Calculated properties

r²SCAN predicts that Sb4S3 [Pnma] has a formation energy from the elements of -0.17 eV per atom.